Simulation summary

Q: What does r²SCAN+rVV10 give for C4H8AgBF4S2 (No. 2)?
A: The Bader volume averaged over Ag sites is 21.5 Å^3, the Bader volume averaged over B sites is 1.0 Å^3, the Bader volume averaged over C sites is 9.0 Å^3, the Bader volume averaged over H sites is 5.9 Å^3, the Bader volume averaged over S sites is 20.0 Å^3 and the Bader volume averaged over F sites is 15.7 Å^3.

Task: estimate the HSE06 result for YbTl3S3 (No. 11).
Answer: maximum magnitude of the atomic-sphere moment μ(Yb) 0.97 Bohr magnetons